Computed values

r2SCAN predicts that KCuFeSe₂ [#119] has a magnetic moment of 0.00 μB per atom.

r2SCAN gives Ba₂Pt₆GaP [#166] an elastic constant C11 of 173 GPa, an elastic constant C12 of 94.8 GPa, an elastic constant C13 of 101 GPa, an elastic constant C33 of 150 GPa, an elastic constant C44 of 27.2 GPa and an elastic constant C14 of -8.9 GPa.

r2SCAN predicts that Ta₅Ga₂Si [#140] has a real part of the dielectric constant at a wavelength of 633 nm of 3.0 and an imaginary part of the dielectric function at 633 nm of 19.

r2SCAN gives Rb₄AuO₄ [#87] an E_hull of 54 meV per atom, an E_coh of 3.03 eV/atom, a density ρ of 5.28 g/cm3 and a heat of formation with spin-orbit effects included of -1.072 eV/atom.

r2SCAN shifted to the HSE06 gap gives KCrZrS₄ [#6] a 589 nm index of refraction with vibration direction nearly normal to (001) of 2.41, a principal refractive index at 589 nm (3° from a) of 3.07 and a RI at 589 nm (along b) of 3.42.

r2SCAN+U+rVV10 predicts that Mn₂VI₆ [#12] has a nearest-neighbour bond length d(V–I) of 2.87 Å and a nearest-neighbour bond length d(Mn–I) of 2.91 Å.

r2SCAN predicts that KBa₂BiO₅ [#71] has a b-axis hole effective mass of 2.1 m0, a hole mass parallel to the c-axis of 5.2 m0 and a hole effective mass along the a axis of 8.2 m0.

r2SCAN gives Tl₃Y(PO₄)₂ [#164] an Y-site Vzz of 1.58 ×10²¹ V/m², an Y-site field-gradient asymmetry parameter of 0.00, a P-site Vzz of -1.80 ×10²¹ V/m² and a P-site field-gradient asymmetry parameter of 0.00.

r2SCAN+rVV10 gives C5H7ClNO4PZn [P21/c] an elastic constant C44 of 13.3 GPa, an elastic constant C55 of 12.0 GPa, an elastic constant C66 of 6.6 GPa, an elastic constant C15 of -8.2 GPa, an elastic constant C25 of -6.2 GPa and an elastic constant C35 of -7.8 GPa.

r2SCAN+U predicts that AcNpHfO6 [P-31c] has a magnetic moment of 0.22 μB per atom.

r2SCAN gives Ba₅Al₂Si₇ [#12] a (ρλ)_max (worst transport axis) of 112 ×10⁻¹⁶ Ω m².

r2SCAN gives CrCoAs₂ [#164] a number of electrons in occupied 4p states per As atom of 3.7 and an As 4p-band center vs. EF (occupied states) of -3.93 eV.

r2SCAN gives BaMgCuSn2 [I-4m2] a ħω_p of 3.94 eV, an rms band velocity at the Fermi level of 7.62 ×10⁵ m/s, an electrical resistivity times electron MFP of 24.7 ×10⁻¹⁶ Ω m², a min. plasma freq. of 3.29 eV, a highest plasma frequency ωp in any direction of 4.23 eV and a best-axis ρλ of 22.2 ×10⁻¹⁶ Ω m².

r2SCAN gives K₂Cr₂PuS₆ [#12] a site-resolved magnetic moment (Cr) of 2.77 Bohr magnetons and a site-resolved magnetic moment (Pu) of 4.24 Bohr magnetons.

HSE06 gives Ba₂FeWO₆ [#166] a theoretical smallest direct gap of 2.40 eV and a theoretical band-gap energy (incl. SOC) of 2.26 eV.

HSE06 gives C₈H₁₈N₁₀S₂ [#2] a theoretical smallest direct gap of 3.33 eV and a theoretical band-gap energy (incl. SOC) of 3.33 eV.